Simulation summary

InAl3AsBi3 (space group Cm)
functional: r2SCAN
ρ_calc: 6.020 g cm⁻³
mean NN distance: 2.642 Å
a: 14.69 Å
lattice constant b: 4.439 Å
unit-cell edge length c: 7.710 Å
angle between the a and c axes of the conventional cell: 100.0 deg